TASK run on WVTe₄ [P6̄m2] finished: largest spin moment on one atom = 1.524 μB
DFT-LDA run on Mg₄CoNiO₆ [C2/m] finished: largest spin moment on one atom = 2.537 μB